indium lithium oxide (In3Li5O4) [C2/m, No. 12]; PBE; mean distance from the Li site to its first shell of neighbours: 1.973 Å